We ran HSE06+D3 on CO2 (P42/mnm) (at 2 GPa) and found that its cell length a is 4.091 angstrom, its lattice parameter c is 4.609 angstrom, its mass density is 1.895 g/cm³, its mean distance to the closest neighbouring atom is 1.161 angstrom, its minimum first-shell distance around O is 1.161 angstrom and its first-shell O bond distance (max.) is 1.161 angstrom. When CO2 (solid, Pa-3) at ambient pressure is measured, the density is 1564 kg/m³ (194.25 K, solid at equilibrium with its vapour).
When InGa4AlN6 (P3) (-0.5% uniaxial strain along [0001]) is calculated with r²SCAN, the cell length a is 5.607 angstrom, the lattice parameter c is 5.209 angstrom, the mass density is 5.910 g/cm³, the mean distance to the closest neighbouring atom is 1.936 angstrom, the minimum first-shell distance around In is 2.140 angstrom and the first-shell In bond distance (max.) is 2.172 angstrom.